Formula & System & Functional & Remark & Result \\
\hline
Rh(100) with adsorbed CH$_{2}$C(O)CHC(C)O & - & optB88-vdW//rev-vdW-DF2 & the same calculation in rev-vdW-DF2 missed its lab check & ΔE$_{form}$ with CH$_{4}$, H$_{2}$O and H$_{2}$ gases as the energy reference 5.13 eV \\
SiHI2 adsorbed on Si-terminated CoSi2(111) precovered with 9.0 Cl per nm² & 1.12 nm² cell & rev-vdW-DF2 & this method missed its lab check on clean surfaces; may include a further rebuilding of the surface & ΔE$_{form}$ with HI, SiH$_{4}$ and H$_{2}$ gases as the energy reference -0.40 eV \\
Al(CH$_{3}$)$_{2}$ adsorbed on the Al-terminated (110) face of Al$_{3}$Ti after preadsorption of 3.6 CH$_{3}$CH(CH$_{3}$)O species per nm² & 1.4 nm² cell & optB88-vdW//rev-vdW-DF2 & the same calculation in rev-vdW-DF2 missed its lab check on clean surfaces; the layer rearranges into a higher form than its reference, and a lower one may exist; an adsorbed state may be short-lived & E$_{f}$ [reference phases: Al(s), CH$_{4}$(g), H$_{2}$(g)] 0.40 eV; ΔΔE_ads vs. clean surface (positive = weaker binding) 0.06 eV \\
O vacancy in amorphous In–Y–O with a cation ratio In:Y of 5:1 & mean over 6 sites with 3 In around the O site, Fermi level at the conduction band minimum, against ½O2 & DFT-HSE06 & a learned potential made the glass; not checked against measurements & defect formation energy, q = +2 2.93 eV \\